First-principles data

HgPSe₂ in R-3m; r2SCAN; DOS near E_F (about ±0.2 eV) 0.465 states/eV per atom; ⟨v_F⟩ 7.014 10⁵ m/s
MoSn in P2₁3; PBEsol; DOS near E_F (about ±0.2 eV) 0.948 states/eV per atom
TaAg in Cmmm, on the lattice of WAg; AM05; DOS near E_F (about ±0.2 eV) 0.628 states/eV per atom; ⟨v_F⟩ 6.109 10⁵ m/s
face-centered cubic tantalum metal; r2SCAN; DOS near E_F (about ±0.2 eV) 1.106 states/eV per atom; ⟨v_F⟩ 5.821 10⁵ m/s
ZrWMo₂N₄ in P2/m, at 4.5 GPa; PBEsol; DOS near E_F (about ±0.2 eV) 0.434 states/eV per atom
AuIn₂Sn₂ in C2/m; PBE; DOS near E_F (about ±0.2 eV) 0.439 states/eV per atom
SrCaZrPtO6 in Pmmm; PBE (remark: doubtful); DOS near E_F (about ±0.2 eV) 0.230 states/eV per atom
TiSe2, sheet, -1.2% biaxial strain in its plane; PBE; DOS near E_F (about ±0.2 eV) 0.325 states/eV per atom; strain energy 2.708 meV atom⁻¹; average in-plane stress σ_2D (+ tensile, − compressive) -0.953 N/m
SnGeSi in P3m1, -1.2% uniaxial strain along [0001]; PBE; DOS near E_F (about ±0.2 eV) 0.043 states/eV per atom; strain energy 1.444 meV atom⁻¹; longitudinal stress in uniaxial tension (+) or compression (−) -1.372 GPa
WTaSe₃Te in P3m1; r2SCAN; DOS near E_F (about ±0.2 eV) 0.447 states/eV per atom
TaO₂ (tantalum(IV) oxide) in Fm-3m, at 6 GPa; LAK; DOS near E_F (about ±0.2 eV) 1.457 states/eV per atom; ⟨v_F⟩ 1.710 10⁵ m/s
HfZrWSe₆ in P3m1; revPBE; DOS near E_F (about ±0.2 eV) 0.254 states/eV per atom
WTi₄C₅ in R-3m, -1.5% biaxial strain in the (0001) plane; PBEsol; DOS near E_F (about ±0.2 eV) 0.223 states/eV per atom; strain energy 8.795 meV atom⁻¹; mean in-plane normal stress in the tension-positive convention -9.556 GPa
ZrNiSi₂ in Pmn2₁; PBEsol; DOS near E_F (about ±0.2 eV) 0.292 states/eV per atom
NbWCAs in Pmma; r2SCAN; DOS near E_F (about ±0.2 eV) 0.505 states/eV per atom
TiTaMo₆ in P4/mmm, +1% uniaxial strain along [100]; PBE; DOS near E_F (about ±0.2 eV) 0.585 states/eV per atom; strain energy 0.968 meV atom⁻¹; longitudinal stress in uniaxial tension (+) or compression (−) 2.202 GPa